DFT results

compound, symmetry, system, method, remark, result
4H-silicon carbide, "P6₃mc, hexagonal", "Mn-for-Si substitution, -2 charge state with 5 unpaired electrons, at the Si k site of the 4H polytype", HSE, -, on-site force constant of Mn (softest direction) 15.0 eV/Å²; on-site force constant of Mn (intermediate direction) 15.0 eV/Å²; on-site force constant of Mn (stiffest direction) 15.5 eV/Å²
H* + TiCl₂* → HCl* + TiCl* on Al-terminated Al₃Ti(110), -, -, optB88-vdW//rev-vdW-DF2, this method puts whole depositions too far uphill, reaction energy (each species adsorbed separately) 2.00 eV
the gas-phase reaction GeH2Cl2 → GeH2Cl + Cl, -, -, PBE0-D3(BJ), -, Ge-Cl distance to the leaving ligand in the reactant 2.137 Å; total Wiberg-Mayer bond order to the leaving ligand 0.90; relaxed force constant of the bond that breaks 257 N/m; Bader charge on the leaving ligand in the reactant -0.56 e; electronic dissociation energy to unrelaxed fragments 404 kJ/mol
Sb substituting for one Al atom in the top layer of Al/Sc-terminated Al₃Sc(111), -, -, RPBE on rescaled rev-vdW-DF2 geometries, the same calculation in rev-vdW-DF2 missed its lab check on pure metals, "substitution energy (Sb taken from gaseous SbH3 minus 3/2 H2, Al returned to solid Al) -1.88 eV; segregation energy (from the like site 4.9 Å deep, negative if this site is favored) -1.40 eV"
the gas-phase dissociative electron attachment e⁻ + FeOBr2 → FeOBr + Br⁻, -, -, r2SCAN-D4//ωB97X-D3(BJ), not checked against measurements; the double hybrid and the other functionals disagree, thermochemical threshold energy at 0 K -0.94 eV
the gas-phase dissociative electron attachment e⁻ + AlMe2(PH3) → AlMe(PH3) + CH3⁻, -, -, CCSD(T)//ωB97X-D3(BJ), not checked against measurements, thermochemical threshold energy at 0 K 2.07 eV
the gas-phase dissociative ionization e⁻ + ZnEt(tBu) → ZnEt + tBu⁺ + 2 e⁻, -, -, r2SCAN-D4//ωB97X-D3(BJ), not checked against measurements, thermochemical threshold energy at 0 K 8.99 eV
amorphous In-Ga oxide (In:Ga = 3:1), -, "In atom (with a share of the trapped electrons; neighbours O at 2.08, 2.11, 2.29 and 2.32 Å; nearest metal In at 2.84 Å; 2.73 Å from the defect) at interstitial H (charge -1; as a hydroxyl; nearest metals In at 2.6 Å, In at 2.6 Å, In at 2.7 Å, Ga at 2.8 Å and Ga at 2.9 Å)", r2SCAN ΔSCF, "not checked against measurements; a learned potential made the glass; it may ionize in a larger cell; metals trap two of the electrons, and in HSE06 such forms are almost never as stable as charge +1; without the cell's charged background, about 0.2 eV higher per unit of positive charge", core-level In 3d binding-energy shift (relative to its element's mean in the defect-free film) -0.04 eV
non-polar orthorhombic (Pbcn) HfO2 with Ba on 3.12% of the cation sites and compensating vacancies on 1.56% of the O sites, -, "clamped to the polar phase's (001) plane at -1% biaxial strain, in its own lowest orientation, one quasi-random Hf31BaO63 cell", r²SCAN, not checked against measurements, shortest edge of the pseudocubic cell 4.983 Å; middle edge of the pseudocubic cell 5.216 Å; longest edge of the pseudocubic cell 5.699 Å
gaseous Si(SiMe3)Cl2⁻, -, "singlet, anion of: dichloro(trimethylsilyl)silicon", ωB97X-D3(BJ), -, Hirshfeld charge on the central Si atom -0.14 e; Hirshfeld charge on the trimethylsilyl ligand -0.27 e; Hirshfeld charge on each Cl atom -0.29 e
gas-phase dissociative electron attachment e⁻ + Sn(iPr)(NMe2)2 → Sn(iPr)(NMe2)⁻ + NMe2, -, -, PBE0-D3(BJ)//ωB97X-D3(BJ), not checked against measurements, thermochemical threshold energy at 0 K 0.49 eV
LaCoSi₃, "I4mm, tetragonal", r2SCAN lattice parameters and atomic positions, HSE, -, mean Fermi velocity 6.80 ×10⁵ m/s
Al/Ir-terminated IrAl(110) with O in a subsurface interstitial position, -, "least tightly bound of 5 adsorbed O per cell (9.8 per nm²), incorporated at its most favorable site 2.15 to 4.3 Å into the slab, with the others kept on the surface", rev-vdW-DF2, "this method missed its lab check on pure metals; a whole plane shifted sideways, so it may depend on the slab's size; metastable, as a structure with a displaced host atom lies lower", energy relative to O on the surface 3.32 eV
"bare W(110) following hydrogen adsorption, 4.7 × 10¹⁴ cm⁻² H added", -, 0.85 nm² surface cell, r2SCAN+rVV10, from a provisional projection, mean H-W ICOHP (added H bonded to 3 W) -1.67 eV; mean H-W bond order ICOBI (added H bonded to 3 W) 0.22
polar Pca2₁ phase of Hf₀.₅Zr₀.₅O₂ with 6.25 cat.% Ca and compensating vacancies on 3.12% of O sites, -, "zero external stress, one special quasi-random Hf₁₅Zr₁₅Ca₂O₆₂ cell, domain-wall-free switching with interchange of the spacer and polar layers", DFT-LDA, not checked against measurements, "switching barrier 52.0 meV per formula unit; energy of the reversed state relative to the start, with the dopants left in place 47.3 meV per formula unit; spontaneous polarization (half the charge switched along c) 46.7 μC/cm²"
"initially bare AlN(10-10), after adsorbing 3.2 HBr per nm²", -, 0.93 nm² cell, r2SCAN+rVV10, from a provisional projection, mean ICOHP of the intact back bonds to Al before the modification (surface N bonded to 1 H of the added atoms) -6.81 eV; mean ICOHP of the intact back bonds to Al after the modification (surface N bonded to 1 H of the added atoms) -5.47 eV
amorphous HfSiO4, -, "one N2 molecule, at one cell's bottleneck, in a ring of 3 Hf, 4 Si and 7 O atoms, centred 1.52 Å from the nearest atom of the undisturbed glass, closest contact N to Hf 2.27 Å", PBE0-D3(BJ) on r2SCAN+rVV10 geometries, not checked against measurements; a learned potential made the glass, "barrier to permeation (highest point of the easiest path through the glass, relative to the free gas) 2.05 eV; barrier to diffusion (highest point of the easiest path through the glass, relative to the lowest site) 2.36 eV"
non-crystalline InGaZnO₄, -, "Ga atom (bonded to 4 O; 3.42 Å from the defect) at an O vacancy holding two H (charge 0; as two H on metals; the missing O was bonded to 2 In, 1 Ga and 1 Zn; nearest metals In at 2.1 Å, Zn at 2.2 Å, Ga at 2.3 Å, In at 2.6 Å and Zn at 3.0 Å)", r²SCAN, not checked against measurements; a learned potential made the glass; with the core hole its sign may differ, initial-state Ga 1s binding-energy shift (relative to its element's mean in the defect-free film) 0.02 eV; initial-state Ga 1s binding-energy shift (relative to the same atom without the defect) 0.11 eV
Al(111)/w-Al₀.₆₇Sc₀.₃₃N(0001)/Al(111) capacitor in short circuit, -, "8 cation planes thick, ordered alloy with zigzag chains of the rarer cation, fcc Al strained to fit the film, abrupt single-domain model, with 1 N added for each outermost cation at its top interface, polarized away from the top interface", r2SCAN+rVV10, the same calculation in HSE06 missed its lab check; an electrode reconstructed, electron barrier (interface that the polarization points away from) 1.52 eV; electron barrier (interface that the polarization points toward) 1.02 eV; hole barrier (interface that the polarization points away from) 1.62 eV; hole barrier (interface that the polarization points toward) 2.12 eV
non-crystalline Ga₂O₃, -, "O atom (bonded to 3 Ga; 2.82 Å from the defect) (the higher in coupling of 2 such) at an O vacancy (charge 0; the missing O was bonded to 3 Ga; nearest metals Ga at 1.4 Å, Ga at 1.6 Å, Ga at 2.1 Å, Ga at 3.0 Å and Ga at 3.4 Å)", LAK on r2SCAN geometries, such values missed their lab check; a learned potential made the glass, quadrupole coupling C_Q of ¹⁷O 5.46 MHz
amorphous In-Zn-O with In:Zn = 1:3, -, "In atom (with a share of the trapped electrons; neighbours O at 2.07, 2.12, 2.15 and 2.21 Å; nearest metal Zn at 2.84 Å; 2.03 Å from the defect) at an O vacancy (charge 0; the missing O was bonded to 2 In and 2 Zn; nearest metals Zn at 1.6 Å, In at 2.0 Å, Zn at 2.2 Å, In at 2.6 Å and Zn at 2.7 Å)", HSE06 on r2SCAN geometries, "such values missed their lab check, which had only other elements; a learned potential made the glass; it may ionize in a larger cell; the sign means little, as η is near 1", quadrupole coupling C_Q of ¹¹⁵In 153 MHz; field-gradient asymmetry η 0.99
SiH₃Cl(a) → SiH₂Cl(a) + H(a) on the Mo(111) facet, -, -, harmonic transition-state theory on r2SCAN+rVV10//rev-vdW-DF2, the same calculation in rev-vdW-DF2 missed its lab check on barriers; it probably has a faster way to split, "log10 of the forward rate constant in s⁻¹ (200 °C) 12.8; log10 of the forward rate constant in s⁻¹ (300 °C) 12.9; log10 of the forward rate constant in s⁻¹ (400 °C) 12.9; log10 of the backward rate constant in s⁻¹ (300 °C, per site at unit coverages) -2.4; log10 of the reaction probability per collision from the gas (300 °C) 0.0"
amorphous Ga-Zn oxide (Ga:Zn = 1:5), -, "O atom (neighbours Zn at 1.95 Å (which has 4 O), Zn at 1.97 Å (4 O), Zn at 1.99 Å (3 O), Zn at 2.04 Å (4 O); 3.16 Å from the defect) at an O vacancy (charge +1; the missing O was bonded to 1 Ga and 2 Zn; nearest metals Zn at 1.7 Å, Zn at 1.8 Å, Ga at 2.5 Å, Zn at 2.7 Å and Zn at 2.8 Å)", LAK on r2SCAN geometries, not checked against measurements; a learned potential made the glass; this form is never the stable one in HSE06, isotropic ¹⁷O hyperfine coupling -34.4 MHz; principal ¹⁷O hyperfine value (smallest in size) -25.1 MHz; principal ¹⁷O hyperfine value (middle in size) -25.2 MHz; principal ¹⁷O hyperfine value (largest in size) -52.8 MHz
monoclinic hafnium oxide, "P2₁/c, monoclinic", "N at an interstitial site, charge 0, spin 1/2, about C1 symmetry, nucleus: O with 3 Hf at 2.04 to 2.16 Å, 2.5 Å from the atom with the most spin", DD-PBE0 on HSE06 geometries, -, isotropic ¹⁷O hyperfine coupling a -14.6 MHz; axial ¹⁷O hyperfine coupling b (A∥ = a + 2b) -9.14 MHz; quadrupole coupling eQVzz/h of ¹⁷O 0.90 MHz; net spin on the atom (in its Voronoi cell) 0.052 electrons